{"compound": "surface reaction AlH(CH3)2Cl* + Ti(CH3)Cl2* → Al(CH3)2Cl* + TiH(CH3)Cl2* on the Al-terminated γ-TiAl(110) surface", "method": "harmonic transition-state theory on optB88-vdW//rev-vdW-DF2", "remark": "the same calculation in rev-vdW-DF2 missed its lab check on barriers; the saddle is only one stage's, and another may be higher; the barrier may be far too high, as the path may not begin at the reactant's lowest pose; the path may not begin at the reactant's pose; DFT didn't follow the whole path", "log₁₀(k_−1/s⁻¹), reverse step, per site with θ = 1 for each reacting adsorbate, T = 300 °C": 5.1}
{"compound": "amorphous SiO2 with 4.1 OH per nm²", "system": "tricarbonyl(trimethylenemethane)ruthenium adsorbed on a full inhibitor layer of butyltrihydroxysilane (bound by Si(nBu)(OH)3 + H* → SiC4H11O2* + H2O; 2.8 per nm²), 1.45 nm² cell, gas at 10 Pa", "method": "transition-state theory on ωB97M-V//r2SCAN+rVV10", "remark": "not checked against measurements; one patch of a glass that a learned potential made; the slab has a lower form; with estimated vibrations", "log10 of the equilibrium site occupancy (fraction of sites) by the intact molecule at 250 °C, neglecting reactions": -7.1}
{"compound": "amorphous HfO2 surface bearing 6.7 OH groups per nm²", "system": "reaction O-H* + MoCl5 → O-MoCl4* + HCl at a full inhibitor layer of butylphosphonic acid (bound by BuPO3H2 + OH* → PC4H10O3* + H2O; 3.3 per nm²), less one molecule per cell,, 1.19 nm² cell", "method": "r2SCAN+rVV10", "remark": "not checked against measurements; from a constrained structure, not a true saddle; one patch of a glass that a learned potential made", "transition-state energy relative to the separated reactants [eV]": -0.87, "energy barrier with respect to the adsorbed state [eV]": 0.57, "change in transition-state energy due to the inhibitor (inhibited − uninhibited, most favorable site on each) [eV]": 1.07}
{"compound": "Cu (copper)", "space_group": "Fm-3m", "system": "Rh_Cu-O_i pair, 108-site supercell, 4.06 Å apart, sharing 1 host neighbour, O beside 6 Cu", "method": "DFT (r2SCAN)", "shortest oxygen-copper distance [Å]": 1.96}
{"compound": "SiMe3(OMe) adsorbed on bare W(110)", "system": "coverage 0.88 per nm², intact", "method": "RPA@PBEsol//r2SCAN+rVV10", "remark": "not checked against measurements", "adsorbate binding energy Eb (more negative = stronger binding) [eV]": -0.66}
{"compound": "TiN(111), with a full layer of O in the places of the next N, and H on one O in three, carrying the product of O-H* + MoO2Cl2 → O-MoO2Cl* + HCl", "system": "reaction MoO2Cl* + H2 → MoHO2* + HCl, 0.93 nm² cell", "method": "r2SCAN+rVV10", "bond distance of the new Mo-H bond in the final state [Å]": 1.71}
{"compound": "single iridium atom on the (0001) face of ruthenium", "system": "unreacted with the surface", "method": "r2SCAN+rVV10", "remark": "this method missed its lab check", "adatom adsorption energy vs. free atom, sign chosen so that positive means bound [eV]": 6.13}
{"compound": "an interstitial O2 molecule in amorphous In-Ga oxide (In:Ga = 2:1)", "system": "at a site beside a void where it rests at charge 0 as a triplet O2 molecule, with O bonded to no metal, and O bonded to no metal, Fermi level at the conduction band minimum, against O2 gas", "method": "HISS", "remark": "a learned potential made the glass; not checked against measurements, and a related check on crystals missed; without dispersion; one site in one model", "formation energy in charge state 0 [eV]": 0.82, "formation energy in charge state -1 [eV]": -0.05, "formation energy in charge state -2 [eV]": -0.04}
{"compound": "CH3NCH adsorbed on the Si-terminated C54 TiSi2(111) surface", "method": "rev-vdW-DF2", "remark": "this method missed its lab check", "energy of formation from CH4(g), NH3(g) and H2(g) [eV]": 1.78}
{"compound": "acetic acid adsorbed on Si(111), with one H on each top Si atom", "system": "coverage 0.87 per nm², intact", "method": "RPA@PBEsol//r2SCAN+rVV10", "remark": "not checked against measurements; at best metastable, as a reacted form is lower in r2SCAN+rVV10", "adsorbate binding energy Eb (more negative = stronger binding) [eV]": -0.16}
{"compound": "C dangling bond (backed by three C, a C on a Si site of the top layer) with added H near the interface of SiO2 on the polar faces of 4H-SiC (model 4)", "system": "1.1 Å into the 4H-SiC from interface 1, the Si face, (0001), of 4H-SiC against SiO2", "method": "hybrid DFT (HSE06)", "remark": "one site in one model; shallow levels aren't counted; a lower structure may be missing", "charge state stable throughout the bandgap of 4H-SiC [e]": 0.00}
{"compound": "AlN(10-10) facet whose top Al atoms each carry one OH and whose top N atoms each carry one H", "system": "etch step *Al + *OH + HCl(g) → *Al-Cl + H2O(g) (HCl turning OH into H2O), 0.93 nm² cell", "method": "transition-state theory on HSE06-D3(BJ)//r2SCAN+rVV10", "remark": "not checked against measurements; a higher saddle may lie on the way; the saddle covers only a later part of the step; the surface is metastable, as it has a lower form", "decadic logarithm of the barrier-crossing frequency per vacant site in s⁻¹ from the gas at 1 Torr and 25 °C": 2.8, "decadic logarithm of the barrier-crossing frequency per vacant site in s⁻¹ from the gas at 1 Torr and 250 °C": 2.4, "decadic logarithm of the barrier-crossing frequency per vacant site in s⁻¹ from the gas at 1 Torr and 600 °C": 2.2, "lg(k/s⁻¹) for surmounting the energy barrier from the path's initial geometry at 25 °C": 2.0, "lg(k/s⁻¹) for surmounting the energy barrier from the path's initial geometry at 250 °C": 6.6, "lg(k/s⁻¹) for surmounting the energy barrier from the path's initial geometry at 600 °C": 9.1}
{"compound": "Mo bicrystal (bcc) with O interstitial at its asymmetric Σ27 (1 -4 1)/(-11 -4 5) boundary, 35.4°", "system": "site ranked 8 of 87 from the most stable by a learned potential, 0.79 solute atoms per nm²", "method": "DFT (r2SCAN)", "remark": "not checked against measurements", "impurity segregation energy from the most stable site in the molybdenum bulk (negative if the impurity is bound) [eV]": -2.47}
{"compound": "NH on clean Ir(111)", "system": "coverage 0.98 per nm², intact", "method": "RPBE", "remark": "the same calculation in r2SCAN+rVV10 missed its lab check", "adsorbate binding energy Eb (more negative = stronger binding) [eV]": -4.05}
{"compound": "aqueous cleavage of the B-O bond of B(OH)2-OPO(OH)2 (a cluster model of borophosphosilicate glass) by OH⁻", "system": "3 further explicit waters, etchant at 1 mol/L, associative path", "method": "ωB97M-V/SMD//B3LYP-D4", "remark": "this method missed its lab check", "ΔE_elec of the product complex vs. separated reactants [kJ mol⁻¹]": -176.2}
{"compound": "RuAl", "space_group": "Pm-3m", "system": "step along [011] on the Al-ended (100) surface, unreconstructed, one layer high, from the vicinal (5 -1 1) surface with terraces 10.5 Å wide, lowest-energy edge termination in PBEsol at midway chemical potentials, whose least coordinated atom is Al with 6 neighbours, stoichiometric", "method": "DFT (PBEsol)", "remark": "such dipoles came out smaller than the few measured ones", "step dipole moment per repeat unit (positive when it reduces the work function) [D]": -0.710}